{"compound": "TiCdSiO5", "space_group": "C2/c", "method": "r²SCAN + SOC", "r2SCAN+SOC band gap [eV]": 3.01}
{"compound": "Pd9ScSb2", "space_group": "P4/mmm", "method": "DFT-r2SCAN", "volume [Å^3/atom]": 16.0}
{"compound": "Hf3Ti", "space_group": "Imm2", "method": "DFT-r2SCAN", "R at λ = 450 nm [%]": 55, "R at λ = 550 nm [%]": 61, "R at λ = 633 nm [%]": 58, "R at λ = 650 nm [%]": 57}
{"compound": "Yb2BaSe4", "space_group": "Pnma", "method": "r²SCAN+rVV10", "Ba 5p electron count per atom (filled states)": 6.0, "normalized first moment of the occupied Ba 5p projected density of states about EF [eV]": -12.24, "Yb 5d electron count per atom (filled states)": 1.9, "Yb 4f electron count per atom (filled states)": 13.3, "normalized first moment of the occupied Yb 4f projected density of states about EF [eV]": -1.46, "Se 4p electron count per atom (filled states)": 4.8}